Calculated properties

MgWN2 in P21/m / r2SCAN meta-GGA / volume 10.0 Å³/atom
NaHf2SnB3 in P-6m2 / r2SCAN meta-GGA / magnetic moment 0.00 μB/atom
B2 Ca1 Co2 Ni1 in Cmmm, nonmagnetic calculation / r2SCAN meta-GGA / density 6.18 g/cm³ / cohesive energy 5.02 eV/atom / states at Fermi level 0.59 per eV per atom
Be1 Cd1 Se2 in I-42d / HSE06 with spin-orbit coupling where it matters, averaged at 300 K, over all directions / mean hole mass in HSE06 0.67 mₑ
Bi31 Gd1 O16 S1 Se31 in P4mm / r²SCAN+rVV10 / formation energy -0.80 eV/atom
Ba2 Cu2 Si2 Y1 in R-3m / rev-vdW-DF2 / density 4.70 g/cm³ / energy above competing phases 14 meV/atom / states at Fermi level 0.43 per eV per atom
wurtzite cadmium sulfide in P6_3mc / r²SCAN+rVV10 / formation energy -0.79 eV/atom [expt.: formation enthalpy = -161.9 kJ/mol (hexagonal)]
As1 Pd3 S3 Se2 in P2_12_12_1 / r2SCAN meta-GGA / bulk modulus 58 GPa
LiReO4 (lithium perrhenate) in P-1 / HSE06 hybrid DFT / theoretical band gap 5.47 eV
O4 Ti1 V1 in I-4 / r²SCAN+U / volume 10.2 Å³/atom
La4 Nd2 O9 in C2/m / HSE06 hybrid DFT (remark: 4f levels left out) / theoretical least direct gap 5.13 eV
Zn2RhO4 in Imma / r2SCAN meta-GGA (remark: the magnetic order is undecided) / magnetic moment 0.14 μB/atom
Cs3 Nb8 O12 in I4mm / GGA-PBEsol / magnetic moment 0.00 μB/atom
Ca2 N6 Ta3 in P6_3/mcm / r2SCAN meta-GGA (remark: the magnetic order is undecided) / magnetic moment 0.09 μB/atom
LuScSeS in P63mc, no spin / r2SCAN meta-GGA / volume 19.9 Å³/atom
Cd11 In1 P1 Te15 Zn4 (1 1 0) in Cm / r2SCAN meta-GGA / surface energy 0.31 J/m2